DFT results

formula, symmetry, case, theory, remark, result
CCCH2CHO adsorbed on W(110), -, -, rev-vdW-DF2, -, shortest bond from adsorbate C to surface W 2.00 Å; shortest bond from adsorbate O to surface W 2.11 Å; longest C-C bond length within the adsorbate 1.52 Å; longest C-H bond length within the adsorbate 1.11 Å; C-O bond length within the adsorbate 1.47 Å
4H-carborundum, P6_3mc, "Ba_Si center, 4H, Si(k) site, q = -2, defect concentration 1×10²⁰ cm⁻³, free-carrier scattering neglected, directionally averaged", r²SCAN + T-matrix and Boltzmann transport, this method missed its lab check on dopants that give free carriers, lattice thermal conductivity at 300 K (with only the defect's mass change) 160 W/(m K)
O vacancy near the interface of HfO2/SiO2 on the (001) surface of Si, -, "0.3 Å into the Si from interface 1, the upper (001) face of Si against SiO2, total charge 0, reaction: among the atoms of Si-Si + HCl, a step that breaks Si-Si, Hf-Cl and O-H and forms Si-H, Si-Cl and Si-H", r2SCAN meta-GGA, one path at one site in one model; an end point may not be fully relaxed; not checked against measurements, energy of the initial state relative to the neutral site alone and HCl in the gas -1.03 eV
a-InGaZnO4 obtained at a quenching rate of 270 K ps⁻¹, -, "O atom (bonded to 1 In and 2 Ga at 1.85 to 2.24 Å), pristine, quenched model 8", LAK on r²SCAN geometries, such values missed their lab check; a learned potential made the glass, quadrupole coupling C_Q of ¹⁷O 5.08 MHz